First-principles data

When ZrNiSi [Imm2] is calculated with TM, the D(E) averaged from about 0.4 eV below to about 0.4 eV above E$_{F}$ is 0.580 states/eV per atom. We ran MGGAC on MnNi$_{5}$AlGa [Fmm2] and found that its D(E) averaged from about 0.4 eV below to about 0.4 eV above E$_{F}$ is 0.577 states/eV per atom, its degree of spin polarisation around E$_{F}$ is -34.15 % and its largest single-site spin moment (m$_{max}$) is 3.795 μB. We ran rVV10 on NbW$_{3}$S$_{5}$Te$_{3}$ [P3m1] and found that its D(E) averaged from about 0.4 eV below to about 0.4 eV above E$_{F}$ is 0.303 states/eV per atom. When Sr2Cu7AgAs4 [Cc] (far pair) is calculated with DFT-LDA, the D(E) averaged from about 0.4 eV below to about 0.4 eV above E$_{F}$ is 0.248 states/eV per atom. When a neutral Ti antisite on the Ta site (site 1 of 2) in Ti$_{3}$Ta$_{2}$Ru$_{4}$Co [P4mm] (40-atom simulation cell) is calculated with HSE, the D(E) averaged from about 0.4 eV below to about 0.4 eV above E$_{F}$ is 0.594 states/eV per atom. When a neutral Sc antisite on the Zn site in Sc$_{4}$PtZn$_{2}$Ga [R$\bar{3}$m] (32-atom simulation cell) is calculated with HSE, the D(E) averaged from about 0.4 eV below to about 0.4 eV above E$_{F}$ is 0.475 states/eV per atom. When a neutral missing Zn atom in ordered Zr$_{0.5}$Ti$_{0.5}$Zn$_{2}$ [F$\bar{4}$3m] (24-atom simulation cell) is calculated with GGA-PBEsol, the D(E) averaged from about 0.4 eV below to about 0.4 eV above E$_{F}$ is 0.740 states/eV per atom, the degree of spin polarisation around E$_{F}$ is -5.41 % and the largest single-site spin moment (m$_{max}$) is 1.189 μB. We ran r²SCAN on a neutral missing Cu atom (site 3 of 3) in PtCu$_{5}$Zn$_{6}$ [Immm] (36-atom simulation cell) (remark: doubtful: it relaxed to a cell whose proportions differ from the given one's by over 8%) and found that its D(E) averaged from about 0.4 eV below to about 0.4 eV above E$_{F}$ is 0.267 states/eV per atom. We ran HSE on an Al dopant on a Mg site (11-fold site) in Mg$_{4}$Ag$_{2}$Cu [R$\bar{3}$m] (1/16 substitution) and found that its D(E) averaged from about 0.4 eV below to about 0.4 eV above E$_{F}$ is 0.283 states/eV per atom. We ran GGA-PBEsol on Al substituting for Ru in RuB2 [Pmmn] (1 in 8) and found that its D(E) averaged from about 0.4 eV below to about 0.4 eV above E$_{F}$ is 0.270 states/eV per atom. When a H dopant on an O site (4-fold site) in Ti$_{4}$O$_{5}$ [I4/m] (1/20 substitution) is calculated with r2SCAN+D3(BJ), the D(E) averaged from about 0.4 eV below to about 0.4 eV above E$_{F}$ is 0.474 states/eV per atom. When Y$_{4}$CuIn [P2$_{1}$/m] is calculated with GGA-PBEsol, the D(E) averaged from about 0.4 eV below to about 0.4 eV above E$_{F}$ is 1.042 states/eV per atom. We ran r²SCAN on a neutral Sn antisite on the Ag site in LaAg$_{4}$Sn [F$\bar{4}$3m] (24-atom simulation cell) and found that its D(E) averaged from about 0.4 eV below to about 0.4 eV above E$_{F}$ is 0.468 states/eV per atom. We ran r²SCAN on a Ca dopant on a Sr site (18-fold site) in Sr$_{3}$Ag$_{9}$In$_{2}$ [C2/m] (1/6 substitution) and found that its D(E) averaged from about 0.4 eV below to about 0.4 eV above E$_{F}$ is 0.401 states/eV per atom. When a Pd dopant on a Co site in CoSn$_{2}$ [I4/mcm] (1/8 substitution) is calculated with GGA-PBEsol, the D(E) averaged from about 0.4 eV below to about 0.4 eV above E$_{F}$ is 0.516 states/eV per atom. We ran HSE on ordered PdIn$_{0.75}$Al$_{0.25}$ [P4/mmm] (remark: doubtful) and found that its D(E) averaged from about 0.4 eV below to about 0.4 eV above E$_{F}$ is 0.237 states/eV per atom.